DFT results

Compound, Space group, Method, Result
calcium gold germanide (Ca2AuGe2), No. 12, r2SCAN, average Ca Bader charge 1.39 e; average Au Bader charge -1.11 e; average Ge Bader charge -0.83 e
FrNa4I5, C2/m, r2SCAN+rVV10, average Fr Bader charge 0.81 e; average Na Bader charge 0.87 e; average I Bader charge -0.86 e
cobalt vanadium oxide (CoVO4), No. 63, r2SCAN+U, average Co Bader charge 1.60 e; average V Bader charge 2.28 e; average O Bader charge -0.97 e
C10H20N2O2, P-1, r2SCAN+rVV10, average C Bader charge 0.39 e; average H Bader charge 0.06 e; average O Bader charge -1.25 e; average N Bader charge -1.33 e
rubidium uranium oxide (Rb3U2O7), No. 63, r2SCAN+U, average Rb Bader charge 0.85 e; average U Bader charge 2.90 e; average O Bader charge -1.19 e
Sr-Mn-Rh-Sn compound Sr2MnRh4Sn3, No. 115, r2SCAN, average Sr Bader charge 1.41 e; average Mn Bader charge 0.64 e; average Rh Bader charge -1.01 e; average Sn Bader charge 0.19 e
Mg-Ag-Au compound MgAg6Au, No. 123, r2SCAN, average Mg Bader charge 1.57 e; average Ag Bader charge -0.20 e; average Au Bader charge -0.39 e
cesium niobium fluoride (Cs2NbF6), No. 164, r2SCAN, average Cs Bader charge 0.94 e; average Nb Bader charge 2.70 e; average F Bader charge -0.76 e
Y-Pt-Ga compound Y2PtGa2, No. 12, r2SCAN, average Y Bader charge 1.68 e; average Pt Bader charge -1.84 e; average Ga Bader charge -0.76 e
Na2Mo3Te3O16, No. 5, r2SCAN, average Na Bader charge 0.91 e; average Mo Bader charge 2.81 e; average Te Bader charge 2.47 e; average O Bader charge -1.10 e
americium rhenium oxide (Am6ReO12), No. 148, r2SCAN, average Am Bader charge 2.09 e; average Re Bader charge 2.65 e; average O Bader charge -1.27 e
KInAs, C2/m, r2SCAN+rVV10, average K Bader charge 0.77 e; average In Bader charge 0.42 e; average As Bader charge -1.19 e
lead bismuth fluoride (PbBiF7), No. 4, r2SCAN, average Pb Bader charge 2.53 e; average Bi Bader charge 2.37 e; average F Bader charge -0.70 e
strontium copper silicide (Sr2Cu5Si3), No. 72, r2SCAN, average Sr Bader charge 1.36 e; average Cu Bader charge -0.33 e; average Si Bader charge -0.35 e
lithium platinum arsenide (Li3Pt2As), No. 141, r2SCAN, average Li Bader charge 0.86 e; average Pt Bader charge -1.05 e; average As Bader charge -0.47 e
barium rhodium palladium arsenide (Ba2RhPd3As4), No. 115, r2SCAN, average Ba Bader charge 1.30 e; average Rh Bader charge -0.29 e; average Pd Bader charge -0.34 e; average As Bader charge -0.32 e
C15H14N2O2, No. 7, r2SCAN+rVV10, average C Bader charge 0.24 e; average H Bader charge 0.10 e; average O Bader charge -1.21 e; average N Bader charge -1.32 e
La-Mg-Ni-Cu compound La2Mg4NiCu, No. 38, r2SCAN, average La Bader charge 1.02 e; average Mg Bader charge 0.91 e; average Ni Bader charge -2.99 e; average Cu Bader charge -2.68 e
Pb4SeS3, No. 65, r2SCAN+rVV10, average Pb Bader charge 1.03 e; average Se Bader charge -0.95 e; average S Bader charge -1.06 e
ZnP3O9, Cc, r2SCAN, average Zn Bader charge 1.57 e; average P Bader charge 3.89 e; average O Bader charge -1.47 e
Pt4CuZnAl2, R-3m, r2SCAN, average Pt Bader charge -1.35 e; average Cu Bader charge 0.35 e; average Zn Bader charge 0.69 e; average Al Bader charge 2.18 e
PtCu5, C2/m, r2SCAN, average Pt Bader charge -0.72 e; average Cu Bader charge 0.14 e
La-Co-Zn compound La6CoZn2, No. 189, r2SCAN, average La Bader charge 0.68 e; average Co Bader charge -1.51 e; average Zn Bader charge -1.28 e
titanium iridium silicide (Ti8IrSi2), No. 12, r2SCAN, average Ti Bader charge 0.92 e; average Ir Bader charge -2.90 e; average Si Bader charge -2.24 e
rubidium mercury indium iodide (RbHgInI2), No. 12, r2SCAN+rVV10, average Rb Bader charge 0.81 e; average Hg Bader charge -0.07 e; average In Bader charge 0.61 e; average I Bader charge -0.68 e
hexagonal trilithium antimonide, No. 194, r2SCAN, average Li Bader charge 0.86 e; average Sb Bader charge -2.59 e
copper gold silicide (CuAu8Si2), No. 71, r2SCAN, average Cu Bader charge 0.44 e; average Au Bader charge -0.32 e; average Si Bader charge 1.06 e
Mg-Ag-Ga compound Mg8Ag2Ga, No. 71, r2SCAN, average Mg Bader charge 1.39 e; average Ag Bader charge -3.91 e; average Ga Bader charge -3.29 e
lutetium disilicate (Lu2Si2O7), No. 96, r2SCAN, average Lu Bader charge 2.26 e; average Si Bader charge 3.32 e; average O Bader charge -1.60 e
LaNi3Al2, P6/mmm, r2SCAN, average La Bader charge 1.40 e; average Ni Bader charge -1.43 e; average Al Bader charge 1.45 e
Y-Pd compound Y3Pd2, No. 148, r2SCAN, average Y Bader charge 1.41 e; average Pd Bader charge -2.09 e
Nb5B2As, I4/mcm, r2SCAN, average Nb Bader charge 0.86 e; average B Bader charge -1.36 e; average As Bader charge -1.56 e